DFT results

Crystal	Symmetry	System	Theory	Result
ordered Ba0.5Sr0.5TiO3	Pmm2	uniaxial [001] strain of +1.6%	PET-MAD-S 1.6 (machine-learned potential)	average volume per atom 12.6 Å³ per atom
wurtzite zinc oxide	P6_3mc	shear strain of +3.6% between the [0001] and [11-20] directions	GGA-PBE	avg. NN distance r_NN 2.002 Å; d_min(O–first shell) 2.002 Å; distance from O to its farthest first-shell neighbor 2.012 Å